Computed values

r²SCAN on r²SCAN+rVV10 geometries run on bare CoSi2(111), ending in a Si-Co-Si trilayer, surface Si atom (bonded to 4 Co and 3 Si; 1.4 Å below the surface's top heavy atom; one of 9 alike) finished: ground-state QTAIM charge of Si = 0.61 e, Bader charge on Si in the core-hole state, including the charge of the hole = -0.44 e